First-principles data

Crystal & Space group & Case & Theory & Remark & Change in phosphorus 2p binding energy from its perfect-crystal value [eV] \\
\hline
zinc-blende InP & F-43m & S on P's site next to a vacancy of In, charge -2, atom: P with 3 In at 2.52 to 2.53 Å, 2.2 Å from the defect & PBEsol ΔSCF on r2SCAN geometries & such values missed their lab check, which had only other elements; one k-point can split like atoms by about 0.3 eV & -0.93 \\